Calculated properties

| Crystal | System | Theory | Remark | Mean energy of the majority-spin W d level in the conduction band (above the valence band edge) [eV] | Bottom of the majority-spin W d level in the conduction band (above the valence band edge) [eV] | Top of the majority-spin W d level in the conduction band (above the valence band edge) [eV] | Filling of the majority-spin W d level in the conduction band [%] | Share on W of the majority-spin W d level in the conduction band [%] |
|---|---|---|---|---|---|---|---|---|
| W-doped Zn2SnO4 (P4122), 25% W_Sn, 3.1×10²¹ cm⁻³ | periodically doped with neutral impurities, r2SCAN cell parameters from before doping, excluding SOC | LAK on r2SCAN geometries | not checked against measurements; dopant states pin the Fermi level, so the carrier count is an estimate | 3.75 | 3.49 | 3.99 | 0.0 | 72 |